Calculated properties

formula & space group & case & theory & remark & result \\
\hline
Co(CO)3(NO) adsorbed on Co(0001) & - & - & RPBE//rev-vdW-DF2 & the same calculation in rev-vdW-DF2 missed its lab check; a ligand is bound by another atom than usual; some starts fell apart, so it may be short-lived & adsorption energy (negative if bound) -0.61 eV; formation energy (against Co(s), CH4(g), H2O(g), NH3(g) and H2(g)) 8.12 eV \\
Co(PF$_3$)$_3$/CoSi(100) with mixed Co/Si termination & - & - & RPBE//rev-vdW-DF2 & the same calculation in rev-vdW-DF2 missed its lab check; some starts fell apart, so it may be short-lived & formation energy (against Co(s), HF(g), PH3(g) and H2(g)) -4.38 eV \\
gaseous NiF(dmamp)⁺ & - & cation of: (1-dimethylamino-2-methyl-2-propoxo)fluoronickel & ωB97M-V//ωB97X-D3(BJ) & - & ground-state spin multiplicity 2 \\
tetragonal Mo$_2$N (dimolybdenum nitride) & I4$_1$/amd & vacancy-assisted Ta migration, Mo-site substitutional–vacancy pair, vacancy also on the Mo site & DFT-r2SCAN & this method missed its lab check; the host's order may not be its lowest; the perfect host can distort, which makes this less sure; a lower path may be missing & activation energy of diffusion at a fixed vacancy concentration 2.64 eV \\
corundum (alumina) & - & Ge–H complex (Ge$_{\mathrm{Al}}$–H$_{\mathrm{i}}$), spin-1/2 center with charge -1 and roughly C3 symmetry & DD-PBE0 on HSE06 geometries & - & net spin on all the Al atoms 0.01 electrons; net spin on all the Ge atoms 0.48 electrons; net spin on all the H atoms 0.06 electrons; net spin on all the O atoms 0.46 electrons \\
m-ZrO$_2$ (-101) slab in vacuum (P21/c, 8 cation layers) & - & with 3 adsorbed H$_2$O per face in a 35 Å² surface unit cell & r2SCAN+rVV10 & not checked against measurements & mean cation Bader charge in cation layer 1 (counted from the surface, mean of both faces) 2.70 e; mean cation Bader charge in cation layer 2 (counted from the surface, mean of both faces) 2.67 e; mean cation Bader charge in cation layer 3 (counted from the surface, mean of both faces) 2.67 e; mean cation Bader charge in cation layer 4 (counted from the surface, mean of both faces) 2.67 e \\
non-crystalline In-Zn oxide of metal composition In:Zn = 1:1 & - & Zn atom (bonded to 4 O; 2.51 Å from the defect) at an O vacancy holding one H (charge +1; as H on metal; the missing O was bonded to 3 In and 1 Zn; nearest metals In at 2.0 Å, In at 2.3 Å, In at 2.5 Å, Zn at 2.6 Å and Zn at 2.6 Å) & DFT-r2SCAN & not checked against measurements; a learned potential made the glass; without the cell's charged background, about 0.2 eV higher per unit of positive charge; with the core hole its sign may differ & initial-state Zn 1s binding-energy shift (relative to its element's mean in the defect-free film) 0.30 eV; initial-state Zn 1s binding-energy shift (relative to the same atom without the defect) 0.20 eV \\
the gas-phase dissociative electron attachment e⁻ + CHBrI → CBrI⁻ + H & - & - & ωB97M-V//ωB97X-D3(BJ) & not checked against measurements & thermochemical threshold energy at 0 K 1.77 eV \\
GeI$_3$ + Cl⁻ channel of DEA to gaseous GeClI$_3$ & - & - & r2SCAN-D4//ωB97X-D3(BJ) & not checked against measurements & thermochemical threshold energy at 0 K -0.18 eV \\
Si–O bond cleavage in Si(OH)$_2$F-OSiH$_3$ (a cluster model of SiO$_2$) by H$_3$PO$_4$ in aqueous solution & - & associative pathway, 3 additional explicit waters, etchant concentration 1 mol/L & r2SCAN-D4/SMD//B3LYP-D4 & this method missed its lab check & Gibbs energy of the reactant complex relative to the separated reactants (25 °C) 6.0 kJ/mol; Gibbs energy of the first transition state relative to the separated reactants (Si-O forms, 25 °C) 32.8 kJ/mol; Gibbs energy of the intermediate relative to the separated reactants (adduct, 25 °C) 23.3 kJ/mol; Gibbs energy of the second transition state relative to the separated reactants (Si-O breaks and H transfer, 25 °C) 61.5 kJ/mol; Gibbs energy of the product complex relative to the separated reactants (25 °C) 13.7 kJ/mol \\
amorphous InGaZnO$_4$ (a-InGaZnO$_4$) & - & O atom (bonded to 1 Ga and 2 Zn; 3.96 Å from the defect) at an O vacancy holding one H (charge +1; as H on metal; the missing O was bonded to 2 In and 2 Zn; nearest metals In at 2.0 Å, Zn at 2.2 Å, Zn at 2.2 Å, In at 2.6 Å and Zn at 3.2 Å) & LAK on r2SCAN geometries & such values missed their lab check; a learned potential made the glass & quadrupole coupling C_Q of ¹⁷O 3.00 MHz \\
SiFI3 adsorbed on Si-terminated MnP-type RhSi(011) (axes b < a < c) & - & - & optB88-vdW//rev-vdW-DF2 & the same calculation in rev-vdW-DF2 missed its lab check; some starts fell apart, so it may be short-lived & adsorption energy (negative if bound) -0.98 eV; formation energy (against HF(g), SiH4(g), HI(g) and H2(g)) -4.25 eV \\
bare Cu(111) surface & - & tetrakis(ethylmethylamido)hafnium adsorbed on a full inhibitor layer of ethanol (bound by EtOH → C2H5O* + ½ H2; 4.7 per nm²), less one molecule per cell,, 1.48 nm² slab cell, gas phase at 10 Pa & transition-state theory on r2SCAN+rVV10 & not checked against measurements; with estimated vibrations & log10 of the equilibrium fractional coverage by the intact molecule, ignoring reactions (250 °C) -8.2 \\
one In adatom on free-standing monolayer h-BN with a tetravacancy (one N and its three neighbours removed) whose 6 rim atoms each hold one H & - & - & r2SCAN+rVV10 & this method missed its lab check & binding energy (at its deepest site, against the free atom, positive if bound) 0.48 eV; energy relative to the free atom (at the transition state for passing through) 1.15 eV; energy relative to bulk In (at its deepest site) 2.17 eV; energy relative to bulk In (at the transition state for passing through) 3.80 eV; energy relative to an adatom on the pristine sheet (at its deepest site) -0.16 eV; energy relative to an adatom on the pristine sheet (at the transition state for passing through) 1.47 eV \\
scission of surface-bound SiF$_2$CH$_3$ into surface-bound CH$_3$ and SiF$_2$ on Ru(0001) & - & - & harmonic transition-state theory on optB88-vdW//rev-vdW-DF2 & the same calculation in rev-vdW-DF2 missed its lab check on barriers & log10 of the forward rate constant in s⁻¹ (200 °C) 8.6; log10 of the forward rate constant in s⁻¹ (300 °C) 9.3; log10 of the forward rate constant in s⁻¹ (400 °C) 9.7; log10 of the backward rate constant in s⁻¹ (300 °C, per site at unit coverages) 7.2 \\
clean (001) surface of silicon with 2×1 periodicity & - & reaction 2 Sb (top layer) → Sb2(g) + a dimer vacancy (desorption of a group V dimer) at the two atoms of one dimer (bare Sb and bare Sb), A = 2.36 nm² per surface cell & r2SCAN+rVV10 & not checked against measurements; its electronic state is in doubt & reaction energy (to the separated products) 5.68 eV \\
pristine Mo(110) & - & N atom (in C2H5N; bonded to 2 C, and to 2 Mo of the surface) of the adsorbed product of the step NMe2* → MeN=CH2* + H* (earlier: NMe2 is adsorbed alone), adsorption density 0.89 nm⁻² & RPBE ΔSCF on r2SCAN+rVV10 geometries & not checked against measurements; the product may have lower forms & core-level N 1s binding-energy shift (relative to N bonded to H and 2 C in gaseous HNMe2, after adding the adsorbate-free surface's work function) -1.94 eV \\
gas-phase reaction Hf(CH3)2Cp2 + cyclo[OSiH2OSiH2] → Hf(OSiH2OSiH2(cyclo[CHCHCHCHCH]))(CH3)2Cp & - & second reactant: a molecular model of a siloxane ring of two Si; surface modeled: silica & ωB97M-V//ωB97X-D3(BJ) & not checked against measurements & activation enthalpy at 298 K (from separated reactants, singlet path) 66.7 kJ/mol \\
an isolated pair of neutral Mo and Tc atoms & - & lowest electronic state found, head-on collision, by centre-of-mass energy & scalar-relativistic MP2 & not checked against measurements & distance of closest approach (at 100 eV) 1.104 Å; distance of closest approach (at 300 eV) 0.902 Å; distance of closest approach (at 1000 eV) 0.675 Å; distance of closest approach (at 3000 eV) 0.4784 Å \\
non-crystalline Hf$_2$Si$_2$O$_5$N$_2$ & - & reaction Si-O + HF → Si-F + H-O of one molecule with one Si-O bond, for one 1.68 Å bond taken as typical, between an attacked Si with 2 O and 2 N nearest neighbours and a leaving O with 1 Si and 2 Hf at 92° and 127° to the bond & r2SCAN+rVV10 & not checked against measurements; a learned potential made the glass; the search is unsure in glasses with a metal & energy of the molecule beside the bond before it reacts (relative to the free gas and the empty glass) -0.43 eV \\
tetragonal Al4 Ca1 & I4/mmm & randomly placed Ca vacancies, 30% of Ca sites, equivalent to 6.0 per 100 total lattice sites, no thermal vibrations, isotropic average & PBEsol + Kubo-Greenwood & not checked against measurements; the extrapolation to zero broadening is over 20% unsure; may be somewhat high, as the method gives the perfect crystal a resistivity too; a cell changed shape, which a film might not allow & residual resistivity 17.8 μΩ cm; residual resistivity per defect concentration 3.0 μΩ cm per % of sites \\
Ir4 cluster on defective freestanding 1L-MoS$_2$, with 1 of every 16 top-face S atoms missing & - & before reaction with the surface & HSE06+D3(BJ)//r2SCAN+rVV10 & the same calculation in r2SCAN+rVV10 missed its lab check; the program warned about an electronic state & energy of the heaped or upright form less the flat-lying form -1.31 eV \\
gas-phase reaction In(OEt)3 → In(OH)(OEt)2 + C2H4 & - & - & PBE0-D3(BJ) & not checked against measurements & activation enthalpy at 298 K (one step) 239.5 kJ/mol; activation entropy at 298 K and 1 bar (one step) 10 J/(mol K) \\
gas-phase reaction AlH2Me → AlH2 + Me & - & - & a collision-limit estimate on r2SCAN-D4//PBE0-D3(BJ) & not checked against measurements & log10 of an upper bound on the high-pressure rate constant in s⁻¹ (200 °C) -17.4; log10 of an upper bound on the high-pressure rate constant in s⁻¹ (300 °C) -11.2; log10 of an upper bound on the high-pressure rate constant in s⁻¹ (400 °C) -6.9 \\
gas-phase dissociative electron attachment e⁻ + AlMeCl2 → AlCl2⁻ + CH3 & - & - & CCSD(T)//ωB97X-D3(BJ) & not checked against measurements & thermochemical threshold energy at 0 K 1.23 eV \\
amorphous phase of In-Ga-Zn-O with 1:3:6 cation stoichiometry & - & Zn atom (bonded to 3 O; to 4 O without the defect; 2.20 Å from the defect) at an O vacancy (charge 0; the missing O was bonded to 1 Ga and 2 Zn; nearest metals Zn at 1.6 Å, Ga at 1.6 Å, Zn at 2.2 Å, Zn at 2.6 Å and Ga at 3.3 Å) & HSE06 on r2SCAN geometries & such values missed their lab check; a learned potential made the glass & quadrupole coupling C_Q of ⁶⁷Zn 48.8 MHz \\
Si(CH$_3$)$_2$(CHCH$_2$)(ads) → Si(CH$_3$)$_2$(ads) + CH$_2$CH(ads) on Al-terminated theta-CuAl$_2$(001) & - & - & optB88-vdW//rev-vdW-DF2 & the same calculation in rev-vdW-DF2 missed its lab check & activation barrier from the adsorbed reactant 0.85 eV \\
H$_2$F$_3$⁻-mediated Si–N bond breaking in the Si(OH)$_3$-N(SiH$_3$)$_2$ cluster model of silicon nitride in water & - & associative pathway, 3 additional explicit waters, etchant concentration 1 mol/L & ωB97M-V/C-PCM//B3LYP-D4 & this method missed its lab check; the change with temperature is unreliable; ωB97M-V's Si-N barriers are far below those from measured etch rates & log10 of the Eyring rate per bond in s⁻¹ (80 °C, 1 mol/L of etchant) 1.9 \\
AP-stacked bilayer ZrSe$_2$ along the sliding path from AbC AcB to AbC BaC & - & biaxially strained by +4%, stacking written from the bottom layer up, anion sites capitalized & r2SCAN+rVV10 & not checked against measurements & lattice constant (fixed at the lone layer's with this strain) 3.943 Å; change in the electrostatic potential step (vacuum above minus below) -57.6 mV; switchable 2D polarization (half the magnitude of the change in the vertical dipole per area) 0.255 pC/m; interlayer binding energy 15.09 meV/Å²; sliding barrier 14.18 meV per unit cell; sliding barrier per area 1.053 meV/Å² \\
HCl* → Cl* + H* on Cl-precovered Rh(111) (7.0 Cl atoms/nm²) & - & in-plane cell area 1.01 nm² & harmonic transition-state theory on optB88-vdW//rev-vdW-DF2 & the same calculation in rev-vdW-DF2 missed its lab check on clean surfaces' barriers & log10 of the forward rate constant in s⁻¹ (200 °C) 8.2; log10 of the forward rate constant in s⁻¹ (300 °C) 8.9; log10 of the forward rate constant in s⁻¹ (400 °C) 9.3; log10 of the backward rate constant in s⁻¹ (300 °C, per site at unit coverages) 8.3 \\
Hf(NMe2)4 adsorbed on bare rutile SnO2(110) & - & associative (non-dissociative) adsorption at 0.78 nm⁻² & r2SCAN+rVV10 & the gap nearly closes, so it's sensitive to the cell and method & shortest bond from adsorbate Hf to surface O 2.10 Å; shortest bond from adsorbate N to surface Sn 2.23 Å; largest change in Hf-N bond length on adsorption 0.321 Å; largest change in C-N bond length on adsorption 0.043 Å; largest change in C-H bond length on adsorption -0.022 Å \\
methyl-functionalized amorphous SiO$_2$ (model of SiOCH) with 2.8 Si-CH$_3$/nm² and 1.4 OH/nm² & - & dichlorobis(cyclopentadienyl)hafnium adsorbed, A = 1.45 nm² per cell & rev-vdW-DF2//r2SCAN+rVV10 & not checked against measurements; one patch of a glass that a learned potential made; the slab may have a lower form & molecular adsorption energy (negative if bound) -0.81 eV \\